First-principles data

1. I atom adsorbed on the Si-terminated NbSi2(10-12) surface: detailed balance with unit sticking on rev-vdW-DF2 (remark: this method missed its lab check on binding energies) log10 of the desorption rate constant in s⁻¹ (200 °C) -15.5, log10 of the desorption rate constant in s⁻¹ (300 °C) -10.3, log10 of the desorption rate constant in s⁻¹ (400 °C) -6.7
2. Zr [P63/mmc], Ru migration by the vacancy mechanism, on Zr's site, paired with a vacancy of Zr: RPBE on r2SCAN geometries (remark: not checked against measurements) migration barrier (within the (001) plane) 0.76 eV, top of the highest hop in which the guest moves (above the lowest guest-vacancy pair) 0.76 eV, solute-vacancy binding energy (positive if they attract) 0.19 eV
3. gaseous Si(OH)(OEt)2⁻, singlet, anion of: diethoxo(hydroxo)silicon: ωB97X-D3(BJ) shortest Si-O distance (center to ligand) 1.730 Å, longest Si-O distance (center to ligand) 1.765 Å, smallest O-Si-O angle 93 degrees, largest O-Si-O angle 101 degrees
4. densified vitreous SiO2, one H2O molecule, in the ring of 6 Si and 6 O forming one cell's limiting constriction, whose centre lies 2.13 Å from the nearest atom of the undistorted network, shortest contact 1.92 Å for H···O: rev-vdW-DF2 on r2SCAN+rVV10 geometries (remark: not checked against measurements; the glass is a bond-switching model) barrier to permeation (highest point of the easiest path through the glass, relative to the free gas) 1.24 eV, barrier to diffusion (highest point of the easiest path through the glass, relative to the lowest site) 1.50 eV
5. amorphous In2O3, O atom (bonded to 4 In; 2.96 Å from the defect) at interstitial H (charge -1; as H on metal; nearest metals In at 1.8 Å, In at 1.9 Å, In at 3.2 Å, In at 3.3 Å and In at 3.4 Å): HSE06 on r2SCAN geometries (remark: such values missed their lab check; a learned potential made the glass; usually not the lowest form at this charge; includes a lasting rearrangement of the glass) quadrupole coupling C_Q of ¹⁷O 2.71 MHz
6. Ni(OH) + F⁺ + 2e⁻ channel in the electron ionization of gas-phase NiF(OH): CCSD(T)//ωB97X-D3(BJ) (remark: not checked against measurements; spin-contaminated) thermochemical threshold energy at 0 K 22.58 eV
7. gaseous SnH2I2, name: dihydridodiiodotin: binary-encounter-Bethe (BEB) theory on Hartree-Fock orbitals with an ωB97M-V threshold (remark: not checked against measurements) electron-impact ionization rate coefficient (Maxwellian electrons, kT = 2 eV) 7.2e-16 m³/s, electron-impact ionization rate coefficient (Maxwellian electrons, kT = 3 eV) 5.4e-15 m³/s, electron-impact ionization rate coefficient (Maxwellian electrons, kT = 5 eV) 3.1e-14 m³/s, electron-impact ionization rate coefficient (Maxwellian electrons, kT = 10 eV) 1.3e-13 m³/s
8. step in which adsorbed CHCHC and adsorbed O react to give adsorbed CCHC and adsorbed OH on Ru(0001): harmonic transition-state theory on RPBE//rev-vdW-DF2 log10 of the forward rate constant in s⁻¹ (200 °C, per site at unit coverages) -3.9, log10 of the forward rate constant in s⁻¹ (300 °C, per site at unit coverages) -0.9, log10 of the forward rate constant in s⁻¹ (400 °C, per site at unit coverages) 1.3, log10 of the backward rate constant in s⁻¹ (300 °C, per site at unit coverages) 5.6
9. the gas-phase reaction SiCl3(NMe2) → SiCl2(NMe2) + Cl: PBE0-D3(BJ) bond dissociation enthalpy at 298 K 449.3 kJ/mol, reaction entropy at 298 K and 1 bar 142 J/(mol K)
10. AlN (aluminum nitride) [P63mc], wurtzite, (10-10)[0001] shear, all other stress components relaxed: r²SCAN strain normal to the plane (at 1.4% shear strain) 0.0 %, strain normal to the plane (at 3.5% shear strain) -0.1 %, strain normal to the plane (at 7% shear strain) -0.3 %, strain normal to the plane (at 10.5% shear strain) -0.6 %, strain normal to the plane (at 14% shear strain) -1.1 %, strain normal to the plane (at 17.5% shear strain) -1.7 %
11. polar orthorhombic (Pca21) Hf0.5Zr0.5O2 with Si on 6.25% of the cation sites, (001)-oriented film at -3% epitaxial strain, biaxial, one Hf15Zr15Si2O64 special quasirandom structure, uniform switching in which polar layers become spacers and vice versa: LDA (remark: not checked against measurements) switching barrier 55.4 meV per formula unit, energy of the reversed state relative to the start, with the dopants left in place 2.6 meV per formula unit, spontaneous polarization (half the charge switched along c) 57.8 μC/cm²
12. t-ZrO2 (110) slab in vacuum (P42/nmc, 6 cation layers), pristine surface, indexed using lattice parameters 3.6, 3.6 and 5.2 Å: r2SCAN on r2SCAN+rVV10 geometries (remark: not checked against measurements) energy of the crystal that it was cut from relative to the bulk monoclinic (P21/c) phase 79.8 meV per cation
13. GaAl7N8 (gallium aluminum nitride) [Cm], Cr_Ga, ordered structure, atoms exchanged with the bulk elements: HSE06 (remark: a hybrid suits this metal reservoir poorly; not checked against measurements) formation energy with Fermi level in mid gap 1.20 eV, most stable charge with Fermi level in mid gap 0.00 e, formation energy with Fermi level at valence band top (charge +2) -1.30 eV, formation energy with Fermi level at valence band top (charge +1) -1.24 eV, formation energy with Fermi level at valence band top (charge 0) 1.20 eV, formation energy with Fermi level at valence band top (charge -1) 4.73 eV
14. ZrF4(-111) in the β phase, reaction Zr* + F* + HI(g) → ZrI* + HF(g) at a top Zr atom (originally bonded to 6 F), surface area of 1.80 nm² per cell: HSE06-D3(BJ)//r2SCAN+rVV10 (remark: not checked against measurements) reaction energy of the ligand's uptake 0.26 eV
15. AlH3(N(CH3)3) adsorbed on Al-terminated Al3Ta(110) precovered with 3.6 N(CH3)2 per nm², in-plane cell area 1.4 nm²: rev-vdW-DF2 (remark: this method missed its lab check on clean surfaces; an adsorbed state may be short-lived) adsorption energy (negative if bound) -0.51 eV
16. NH2N adsorbed on Rh(211): rev-vdW-DF2 net Bader charge on the adsorbate -0.19 e, work function change on adsorption (one adsorbate per 1.07 nm²) -0.46 eV, highest harmonic wavenumber of the adsorbate 3450 cm-1
17. monoclinic HfO2 [P21/c], La_Hf–H_i center, spin state with total moment 1 μB for defect charge -1 and 0 μB for defect charge -2, metastable form of the defect at charge -1: DD-r2SCAN (remark: one charge is never the lowest (negative U); such values missed their lab check) emission width at 0 K (electron capture at charge -1) 0.57 eV
18. the reaction SiH4* → SiH3* + H* on Si-terminated C54-TiSi2(111) precovered with 7.3 Cl per nm², 1.36 nm² cell: rev-vdW-DF2 (remark: this method missed its lab check on clean surfaces' barriers; the layer has a lower arrangement that the search missed; the surface itself rearranges; counts from the reactant's rearranged layer; the top may be too high, as its layer is in a higher form than the reactant's; may include a further rebuilding of the surface; the clean surface's value is doubtful; it binds differently on the clean surface) energy of the transition state less that on the clean surface, both relative to the gas 0.63 eV
19. amorphous InGaZnO_x (In/Ga/Zn molar ratio 3/1/2), O atom (bonded to 2 In, 1 Ga and 1 Zn; 3.97 Å from the defect) at an O vacancy (charge +2; the missing O was bonded to 4 In; nearest metals In at 2.0 Å, In at 2.3 Å, In at 2.4 Å, In at 2.4 Å and Ga at 3.3 Å): r²SCAN (remark: such values missed their lab check; a learned potential made the glass; includes a lasting rearrangement of the glass) quadrupole coupling C_Q of ¹⁷O 3.45 MHz, field-gradient asymmetry η 0.83
20. disordered RuO2 layer on Ru(0001), with 3.8 OH per nm² (a model of ruthenium's native oxide), reaction Ru(tmm)(CO)3 → Ru(tmm)(CO)2* + CO (Ru(tmm)(CO)3 = tricarbonyl(trimethylenemethane)ruthenium) at a full inhibitor layer of aniline (bound by aniline + OH* → C6H6N* + H2O; 3.8 per nm²), less one molecule per cell,, 1.57 nm² cell, gas at 10 Pa: transition-state theory on optB88-vdW//r2SCAN+rVV10 (remark: not checked against measurements; from a constrained structure, not a true saddle; its electronic state is in doubt; one patch of a glass that a learned potential made; the true top may be higher; with estimated vibrations) log10 of the net rate per site in s⁻¹, ignoring competing reactions (150 °C) -7.9, log10 of the net rate per site in s⁻¹, ignoring competing reactions (250 °C) -6.6, log10 of the net rate per site in s⁻¹, ignoring competing reactions (350 °C) -5.7
21. the aqueous oxidation of the Ge-Ge bond of Ge(GeH3)3-GeH3 (a cluster model of germanium) by HO2⁻, 3 further explicit waters, etchant at 1 mol/L, an alternative to the lowest path found, one-step oxidation: ωB97M-V/SMD//B3LYP-D4 (remark: this method missed its lab check; ωB97M-V's barriers for Ge and SiGe are far above those from measured etch rates) Gibbs energy barrier at 25 °C (largest rise from the reactants or any minimum reached first) 118.5 kJ/mol
22. wurtzite GaN [P63mc], interstitial B, charge +3: GGA-PBEsol (remark: from a small supercell, whose images affect the defect strongly; rough, as an atom is too loosely held to be harmonic; the force constants are rough) on-site force constant of B (softest direction) 14.4 eV/Å², on-site force constant of B (intermediate direction) 31.9 eV/Å², on-site force constant of B (stiffest direction) 31.9 eV/Å²
23. bare Cu(111), reaction [C6H6N]* + CoCp2 → C5H5* + [C6H6N]Co(C5H5) (CoCp2 = bis(cyclopentadienyl)cobalt) at a full inhibitor layer of aniline (bound by aniline → C6H6N* + ½ H2; 5.4 per nm²), 1.48 nm² cell, gas at 10 Pa: transition-state theory on r2SCAN+rVV10 (remark: not checked against measurements; a surface atom is drawn up, over an unknown barrier; an inhibitor lifts off the surface, over an unknown barrier; from a constrained structure, not a true saddle; the final products' energy is unknown; with estimated vibrations) log10 of the net rate per site in s⁻¹, ignoring competing reactions (150 °C) -29.8, log10 of the net rate per site in s⁻¹, ignoring competing reactions (250 °C) -24.4, log10 of the net rate per site in s⁻¹, ignoring competing reactions (350 °C) -20.6
24. non-crystalline Ga-Zn oxide of metal composition Ga:Zn = 1:5, Zn atom (neighbours O at 1.94, 1.96, 1.99 and 2.11 Å; nearest metal Zn at 2.89 Å; 3.43 Å from the defect) at interstitial H (charge 0; as H on metal; nearest metals Zn at 1.7 Å, Zn at 1.7 Å, Ga at 2.9 Å, Zn at 3.0 Å and Zn at 3.1 Å): r²SCAN (remark: a learned potential made the glass; the structure isn't a minimum in HSE06; this form is never the stable one in HSE06) net s spin on the atom (in its PAW sphere) -0.002 electrons, net p spin on the atom (in its PAW sphere) -0.001 electrons, net d spin on the atom (in its PAW sphere) 0.008 electrons